Computed values

formula & space group & functional & result & lab value \\
\hline
SrFe4Si2P2 & P4/mmm & r²SCAN & density 5.33 g/cm³; energy above competing phases 60 meV/atom; cohesive energy 4.56 eV/atom; states at Fermi level 0.23 per eV per atom & - \\
strontium hafnium oxide Sr$_{3}$HfO$_{5}$ & C2 & r²SCAN & density 6.05 g/cm³; energy above competing phases 43 meV/atom; cohesive energy 6.19 eV/atom & - \\
Fe-Cu-Ga compound FeCuGa & Cmcm & r²SCAN & density 8.26 g/cm³; energy above competing phases 81 meV/atom; cohesive energy 3.84 eV/atom; states at Fermi level 0.43 per eV per atom & - \\
Be$_{2}$AlO$_{2}$N & R3m & r²SCAN & density 3.40 g/cm³; energy above competing phases 92 meV/atom; cohesive energy 6.05 eV/atom & - \\
bismuth scandium oxide BiScO$_{2}$ & P$\bar{3}$ & r²SCAN+rVV10 & density 7.02 g/cm³; energy above competing phases 92 meV/atom; cohesive energy 5.75 eV/atom; states at Fermi level 0.08 per eV per atom & - \\
barium tin ruthenium oxide BaSnRuO$_{5}$ & R3m & r²SCAN & density 7.12 g/cm³ & - \\
La$_{2}$Zn$_{2}$BN$_{3}$ & Immm & r²SCAN & density 5.65 g/cm³; energy above competing phases 205 meV/atom; cohesive energy 4.91 eV/atom; states at Fermi level 0.20 per eV per atom & - \\
Be6P3N & P-1 & r²SCAN & density 2.38 g/cm³; energy above competing phases 149 meV/atom; cohesive energy 4.18 eV/atom & - \\
sodium cobalt tantalum oxide NaCoTaO$_{4}$ & P2$_{1}$/c & r²SCAN+U & density 6.88 g/cm³; energy above competing phases 59 meV/atom & - \\
magnesium phosphate & Cmce & r²SCAN & density 3.41 g/cm³; cohesive energy 5.46 eV/atom & Mg3(PO4)2 (farringtonite, P21/c): density 2.76 g/cm³ (calculated from X-ray cell) \\
antiperovskite Ni$_{3}$InN & - & r²SCAN & density 8.96 g/cm³; energy above competing phases -37 meV/atom; cohesive energy 4.37 eV/atom; states at Fermi level 0.30 per eV per atom & - \\
lanthanum zinc nickel sulfide La$_{2}$ZnNiS$_{6}$ & P2$_{1}$2$_{1}$2$_{1}$ & r²SCAN+rVV10 & density 4.76 g/cm³; energy above competing phases 80 meV/atom; cohesive energy 4.88 eV/atom & - \\
tin disulfide & P4$_{2}$/nmc & r²SCAN+rVV10 & density 3.92 g/cm³; energy above competing phases 107 meV/atom; cohesive energy 3.62 eV/atom & SnS2 (P-3m1): density 4.47 g/cm³, cohesive energy 3.49 eV per atom (heats of formation) \\
manganese aluminum arsenide Mn$_{3}$AlAs$_{3}$ & P3m1 & r²SCAN+rVV10 & density 4.70 g/cm³; energy above competing phases 70 meV/atom; cohesive energy 3.73 eV/atom; states at Fermi level 0.13 per eV per atom & - \\
cadmium tin arsenide CdSnAs & P6$_{3}$mc & r²SCAN+rVV10 & density 5.92 g/cm³; energy above competing phases 32 meV/atom; cohesive energy 2.71 eV/atom; states at Fermi level 0.05 per eV per atom & - \\
Na4MoSe5 & P-1 & r²SCAN & density 4.02 g/cm³; energy above competing phases 121 meV/atom; cohesive energy 3.14 eV/atom & - \\
iron germanium sulfide & P$\bar{4}$2m & r²SCAN+rVV10 & density 3.70 g/cm³; cohesive energy 4.24 eV/atom & - \\
Sc-Co-Al compound Sc$_{3}$Co$_{2}$Al & Fd$\bar{3}$m & r²SCAN & density 4.57 g/cm³; energy above competing phases 96 meV/atom; cohesive energy 4.48 eV/atom; states at Fermi level 0.79 per eV per atom & - \\
LiBe$_{3}$O$_{2}$(BO$_{3}$) & P2$_{1}$ & r²SCAN & density 2.80 g/cm³; energy above competing phases 81 meV/atom; cohesive energy 6.07 eV/atom & - \\
ordered Mg$_{0.25}$Zn$_{0.75}$S & C2 & r²SCAN & density 4.08 g/cm³; energy above competing phases 156 meV/atom; cohesive energy 3.24 eV/atom & - \\
zircon-type yttrium orthovanadate & - & r²SCAN+rVV10 & density 4.28 g/cm³; energy above competing phases -192 meV/atom; cohesive energy 6.78 eV/atom & density 4.25 g/cm³ (zircon, calculated from X-ray cell) \\
lanthanum zinc nickel sulfide La$_{2}$ZnNiS$_{5}$ & Cmc2$_{1}$ & r²SCAN+rVV10 & density 5.06 g/cm³; energy above competing phases 50 meV/atom; cohesive energy 5.07 eV/atom & - \\
beryllium palladium bromide Be$_{2}$PdBr$_{6}$ & C2/m & optB86b-vdW & density 4.11 g/cm³; energy above competing phases 14 meV/atom & - \\
BaPF & P2$_{1}$/m & r²SCAN & density 4.16 g/cm³; energy above competing phases 105 meV/atom; cohesive energy 4.59 eV/atom & - \\